Calculated properties

When Ga5Al2Sb7 (I-4m2, #119) is calculated with r2SCAN, the E_form is -0.24 eV/atom. When Cs4RbKAs2 (P-6m2) is calculated with TPSS (remark: doubtful: it includes the strain energy of another functional's geometry), the E_form is -0.31 eV/atom. When Ba3NbFe2S9 (P-3m1, #164) is calculated with PBEsol, the E_form is -1.19 eV/atom. When MgSc2ZrO (P4/mmm, #123) is calculated with MACE-MPA-0 (machine-learned potential), the E_form is -1.22 eV/atom. We ran PET-MAD-S 1.6 (machine-learned potential) on Ag5Cd2 (P-1, #2) and found that its E_form is -0.03 eV/atom. We ran r2SCAN on Ga3As2Se (P-3m1) and found that its E_form is -0.20 eV/atom. We ran TPSS on Mg2ZrSnO6 (R3, #146) and found that its E_form is -2.70 eV/atom. We ran r²SCAN+SOC on CsPo (Pbam, #55) (remark: doubtful: it includes the strain energy of another functional's geometry) and found that its E_form is -0.88 eV/atom. When NbS2 (phase not stated) is measured, the formation enthalpy is -356 kJ/mol (298.15 K). When 1T-NbS2 (P-3m1, #164) is calculated with rVV10, the E_form is -1.15 eV/atom. When HfPtGe (P-62m, #189) is calculated with PET-MAD-S 1.6 (machine-learned potential), the E_form is -0.91 eV/atom. When FeMoSe4Cl (P4/nmm, #129) is calculated with r²SCAN+rVV10 (remark: doubtful), the E_form is -0.20 eV/atom. When In3AlN2As2 (Pmm2) is calculated with PBEsol, the E_form is -0.07 eV/atom. We ran PBEsol on Li2BaSiSe4 (I-42m, #121) and found that its E_form is -1.23 eV/atom. When Hg4ZnSeTe4 (Cm, #8) is calculated with PBEsol, the E_form is -0.21 eV/atom. We ran r2SCAN on CrNb2CN2 (I4/mmm, #139) and found that its E_form is -0.83 eV/atom. We ran MACE-MPA-0 (machine-learned potential) on CsLi3Ta4O12 (Im-3, #204) and found that its E_form is -2.71 eV/atom.